DFT results

According to RPA@r2SCAN, Ta2HfC (Cmmm, #65) (Cmmm chemical order, 44% hetero-pairs) has a total energy minus that of the Cmmm configuration in which 67% of pairs are unlike of 143.0 meV per atom.